Compound	Space group	System	Theory	Calculated widest DOS gap near the Fermi level E_F [eV]	Calculated gap between the highest occupied and lowest unoccupied levels [eV]
CsB2TaO6	Pmn2_1, orthorhombic	oxygen-site sulfur (S_O) (site 1 of 4), 1 of 24 replaced	HSE06	3.891	3.891